{"formula": "Al5N2PAs2", "sg": "R3m, #160", "case": "under 8 GPa", "xc": "DFT (r2SCAN)", "change in cell volume [%]": -6.726}